Simulation summary

## monoclinic hafnia (P21/c), Tc on the Hf site, charge -2, spin 1/2, about C1 symmetry, nucleus: Hf with 7 O at 2.03 to 2.27 Å, 3.13 Å from the atom with the most spin
PBEsol on HSE06 geometries results
remark: hardly checked against measurements for such a metal; the isotropic part lacks core polarization
isotropic ¹⁷⁷Hf hyperfine coupling a: 14.7 MHz
axial ¹⁷⁷Hf hyperfine coupling b (A∥ = a + 2b): -0.20 MHz

## ordered Hf0.5Zr0.5O2 (#7), nearest-neighbor F_O–F_O pair, polar orthorhombic phase, Hf and Zr in alternate (001) planes, charge -1, spin 1/2, on the O site with 1 Hf and 2 Zr at a mean 2.11 Å and the O site with 1 Hf and 2 Zr at a mean 2.11 Å, about C1 symmetry, nucleus: Hf with 7 O at 2.04 to 2.23 Å, 3.5 Å from the atom with the most spin
PBEsol on HSE06 geometries results
remark: hardly checked against measurements for such a metal; this charge is never the stable one; the isotropic part lacks core polarization
isotropic ¹⁷⁷Hf hyperfine coupling a: -6.25 MHz
axial ¹⁷⁷Hf hyperfine coupling b (A∥ = a + 2b): 2.82 MHz